{"compound": "Ca2PtGaO6", "space_group": "R-3", "system": "at 8 GPa", "method": "GGA-PBEsol", "D(E) averaged from about 0.2 eV below to about 0.2 eV above E_F [states/eV per atom]": 0.485}
{"compound": "CoNi3", "space_group": "R-3m", "system": "+1.6% biaxial strain in the (0001) plane", "method": "HSE", "volume [Å³ per atom]": 11.8}
{"compound": "KNa4I5", "space_group": "R-3m", "method": "DFT-LDA", "volume [Å³ per atom]": 32.8}
{"compound": "Mg3HgSe4", "space_group": "P-43m", "method": "HSE", "remark": "doubtful: it includes the strain energy of another functional's geometry", "formation energy referenced to the F4̄3m phases of MgSe and HgSe [meV per atom]": 4.128}
{"compound": "CuTa₂Sb₃", "space_group": "P4̄m2", "system": "lattice fixed to that of CuZr₂Sb₃", "method": "HSE", "calculated bandgap energy [eV]": 0.00}
{"compound": "NaKSeO₄", "space_group": "I4̄", "method": "r²SCAN", "calculated minimum direct band gap [eV]": 4.653}
{"compound": "Ti₂TaSi₂", "space_group": "P4/mbm", "method": "HSE", "E_f [eV/atom]": -0.85}
{"compound": "YSc₂InN₄", "space_group": "P4mm", "system": "(001) plane strained biaxially by +1.5%", "method": "PBEsol on HSE06 bands with spin–orbit coupling", "remark": "doubtful", "electron mobility (directional average, 300 K) [cm² V⁻¹ s⁻¹]": 167.3, "300 K electron mobility averaged within the strain plane [cm² V⁻¹ s⁻¹]": 250.7, "electron mobility perpendicular to the strained plane at room temperature [cm² V⁻¹ s⁻¹]": 0.524}